Simulation summary

Sc₃Ru₂RhGa₃ (P-62m)
functional: DFT (r2SCAN)
real permittivity ε′ at 633 nm: 1.4
ε″(633 nm): 16